DFT results

HSE06-D3(BJ)//r2SCAN+rVV10 gives the etch step (*Si)2(*SiH)SiCl + Cl2(g) → (*Si)2SiCl2 + *SiHCl (Cl2 breaking the Si-Si dimer bond) on Si(100) 2×1 with both atoms of every dimer bearing one H (surface unit cell of 1.18 nm²) (remark: not checked against measurements) an adsorption energy before reaction (negative if bound) of -0.30 eV and a reaction energy (from the separated reactants to the product) of -3.41 eV.